Compound & Space group & Case & Method & Remark & Result \\
\hline
Li3NbSe3Te & R3m & - & PBEsol & - & single-crystal elastic constant C33 11.43 GPa; single-crystal elastic constant C44 8.26 GPa; isotropic Poisson ratio (VRH) 0.286; vL (polycrystal) 2.205 km/s; shear sound speed (polycrystalline) 1.208 km/s; Debye temperature from elastic constants 127.9 K \\
Cr2MoSi & Ama2 & - & HSE06 & - & ΔEf 0.24 eV per atom \\
SnHgSeTe & Pmc21 & - & optB86b-vdW & - & ΔEf -0.19 eV per atom \\
ScAgHfS4 & Imma & - & PBEsol & - & conduction-band effective mass 0.23 mₑ \\
Ba2CdB2O6 & C2/m & uniaxial [010] strain of +3% & RS-DDH & - & calculated electronic band gap 6.22 eV \\
WAuNi2 & I-4m2 & - & MACE-MPA-0 (machine-learned potential) & - & single-crystal elastic constant C44 110.8 GPa; isotropic Poisson ratio (VRH) 0.359 \\
Sr2Cu3O5 & Cmmm & - & SevenNet-0 (machine-learned potential) & - & ΔEf -1.52 eV per atom \\
Cs2BaCl2Br2 & I4/mmm & in the unit cell of Cs2PbCl2Br2 & r2SCAN & - & average nearest-neighbor distance 3.092 angstrom; mean Ba-site bond distance (CN = 6) 2.933 angstrom \\
Ta5Al & Cmmm & - & r²SCAN+rVV10 & - & cell volume per atom 17.5 Å³/atom \\
CdHgZn3Se5 & R3m & - & PBEsol & doubtful: the k-mesh, or the interpolation on it, may be too coarse & lattice thermal conductivity in the c direction at 300 K 0.949 W m-1 K-1 \\
Co4Pt2Ni2Al3Si & Fmm2 & - & r2SCAN & doubtful: the cell isn't fully relaxed & ΔEf -0.09 eV per atom \\
Cs2Na3LiSbAs & Pm & - & PBEsol+D3 & - & ΔEf -0.51 eV per atom \\